| Crystal | Space group | Case | Functional | Remark | Result |
|---|---|---|---|---|---|
| FePt₅ (10-10) surface | P-62m | thickness t = 4.1 Å | HSE | doubtful | spin polarisation near the Fermi level -34.27 % |
| Bi₂GeO₅ | Cmc2₁ | - | GW (G0W0 from HSE06) | - | strong optical absorption onset E_onset at 10 μm⁻¹ 5.427 eV; R at 589 nm 13.25 %; RI at 589 nm 2.144; 589 nm extinction coefficient 0.000; RI at 193 nm 2.988; 193 nm extinction coefficient 1.096 |
| Y₄MnGe₈ | Pmm2 | neutral manganese-on-yttrium antisite defect (site 4 of 4), 26-site supercell | GGA-PBEsol | - | average outward displacement of the defect's nearest neighbors -0.012 Å; maximum host-atom displacement Δr_max 0.043 Å |
| HfTi3C2 | P63/mmc | neutral Hf vacancy, 48-atom cell, from the pure elements | GGA-PBEsol | - | E_f 2.55 eV |
| SrRh2P2 | I4/mmm | S substituting for P, 1 in 10 | r²SCAN | - | density of electronic states g(E) within roughly 0.4 eV on either side of the Fermi level 0.443 states/eV per atom |
| AgMnO₂ | C2/m | neutral oxygen vacancy, relative to the pure elements, supercell of 36 atoms | r²SCAN | not the ground state | E_f 3.61 eV |
| Ba₂CuO₃ | Immm | lanthanum-for-barium substitution, sublattice concentration 1/10 | vdW-DF2 | doubtful: the average over energy may be far from the value at the Fermi level itself, and can even change the other way | density of electronic states g(E) within roughly 0.4 eV on either side of the Fermi level 0.164 states/eV per atom |
| NiAs-type TiS | - | phosphorus-for-sulfur substitution, sublattice concentration 1/18 | SCAN+rVV10 | - | density of electronic states g(E) within roughly 0.4 eV on either side of the Fermi level 0.608 states/eV per atom |